## Sc2Ni3Zn (P63/mmc)
MS-PBEl results
density of states within about 0.4 eV of the Fermi energy: 0.601 states/eV per atom

## NiAlCu3 (Cm)
HISS results
density of states within about 0.4 eV of the Fermi energy: 0.265 states/eV per atom